Computed values

NiSnO3 (Pna21) by DFT-HSE06 => largest atomic moment 1.69 μB, magnetisation 0.00 T, lead of parallel spins over the best other order -11 meV per magnetic atom